First-principles data

zinc substituting for aluminum near the interface of amorphous Al$_2$O$_3$ on amorphous In$_3$GaZn$_2$O$_8$ (0.3 Å into the amorphous Al2O3 from interface 1, at a site bonded to 4 O) was studied in HSE06 (remark: one site in one model), where its net spin moment, q = +1 equals 0.00 μ_B, its shortest bond distance from the Zn atom, to a neighbouring O, charge state +1 equals 1.843 Å and its intrinsic atomic orbital charge, Zn atom, q = +1 equals 1.56 e. an N vacancy with added OH near the interface of Al2O3 on GaN(0001) (1.5 Å into the GaN from interface 1, the Ga face, (0001), of GaN against Al2O3) was studied in HSE06 (remark: one site in one model; the passivant doesn't stay bonded at the defect), where its net spin moment, q = +2 equals 0.00 μ_B. Within HSE06, V_O + F near the interface of a-La$_2$O$_3$ on a-SiO$_2$ (0.5 Å into the amorphous La2O3 from interface 1) (remark: one site in one model) is found to have a net spin moment, q = +1 of 0.00 μ_B, a shortest bond distance from the F atom, to a neighbouring Si, charge state +1 of 1.625 Å and an intrinsic atomic orbital charge, F atom, q = +1 of -0.49 e. vacant Ga site near the interface of pseudomorphic Al$_{0.25}$Ga$_{0.75}$N on GaN(0001) (1.0 Å into the GaN from interface 1, the Ga face, (0001), of GaN against Al0.25Ga0.75N, at a site bonded to 4 N) was studied in HSE06 (remark: one site in one model; a broken-symmetry spin state), where its net spin moment, q = +1 equals 0.00 μ_B, its smallest N-N interatomic distance across the vacant site (charge state +1) equals 3.57 Å and its peak single-atom spin from Hirshfeld population analysis, on N, in the +1 charge state equals 0.76 μ_B.